## B_Si in the vicinity of the Si₃N₄/Si(001) interface, in the silicon, 0.7 Å away from interface 1
DFT (r2SCAN) results
remark: one site in one model; shallow levels aren't counted; includes a wider rearrangement of the stack
stable charge state q for EF = EV (Si): 1 e
defect charge state with the Fermi level at the Si conduction band edge: -1 e

## Si dangling bond (backed by two O and one Si) with Al in place of the Si near the interface of SiO2 on Si(001) (model 2), 0.9 Å deep in a-SiO₂, measured from interface 1
HISS results
remark: one site in one model; shallow levels aren't counted; the defect moves or rebonds away from this site; the carrier is trapped on other atoms nearby
stable charge state q for EF = EV (Si): 0.00 e
defect charge state with the Fermi level at the Si conduction band edge: -1 e

## near-interface P–H complex (P on the Si site) in Si₄O₅N₂/Si(001), in the silicon, 1.0 Å away from interface 1
hybrid DFT (HSE06) results
remark: one site in one model; shallow levels aren't counted
stable charge state q for EF = EV (Si): 2 e
defect charge state with the Fermi level at the Si conduction band edge: 0.00 e

## interstitial H near the interface of HfO2/SiO2 on Si(110), 3.4 Å into the Si from interface 1, the upper (110) face of Si against SiO2, bonded to 2 Si at charge +1, bonded to 1 Si at charge -1
hybrid DFT (HSE06) results
remark: one site in one model; shallow levels aren't counted; its depth differs with its charge
stable charge state q for EF = EV (Si): 1 e
defect charge state with the Fermi level at the Si conduction band edge: -1 e

## interstitial H near the interfaces of ZrO₂ on an interfacial SiO₂ layer on Si(001), 1.3 Å into the amorphous SiO2 from interface 1, the upper (001) face of Si against SiO2, bonded to 1 O at charge +1, bonded to 1 Si at charge -1
hybrid DFT (HSE06) results
remark: one site in one model; shallow levels aren't counted; its rebonding leaves an atom further out short of a bond; its depth differs with its charge
stable charge state q for EF = EV (Si): 1 e
defect charge state with the Fermi level at the Si conduction band edge: -1 e

## an O vacancy near the interface of Hf0.5Zr0.5O2/SiO2 on Si(001), 2.7 Å into the amorphous SiO2 from interface 2, the first interface of SiO2 with Hf0.5Zr0.5O2, at a site bonded to 2 Si
HISS results
remark: one site in one model; shallow levels aren't counted
stable charge state q for EF = EV (Si): 2 e
defect charge state with the Fermi level at the Si conduction band edge: 0.00 e

## missing O atom near the interface of an Al₂O₃ film on Si(001), interface no. 2, lower (001) face of Si/amorphous Al₂O₃, 5.3 Å from the interface into the Al₂O₃, site coordinated by 3 Al
DFT (r2SCAN) results
remark: one site in one model; shallow levels aren't counted; includes a wider rearrangement of the stack; a lower structure may be missing
stable charge state q for EF = EV (Si): 2 e
defect charge state with the Fermi level at the Si conduction band edge: 0.00 e

## Si monovacancy near the interface between HfO₂ and Si(001), 3.1 Å deep in Si, interface 1, top HfO₂/Si(001) interface
TASK results
remark: one site in one model; shallow levels aren't counted; includes a wider rearrangement of the stack; the carrier is trapped on other atoms nearby; its rebonding leaves an atom further out short of a bond
stable charge state q for EF = EV (Si): 2 e
defect charge state with the Fermi level at the Si conduction band edge: -2 e